[r2SCAN+D3(BJ)] Rb4Al3In3 [#44] (remark: doubtful: it includes the strain energy of another functional's geometry): energy relative to the composition-weighted average of Rb2In3 and Rb2Al3 in their I4/mmm forms = 46.99 meV per atom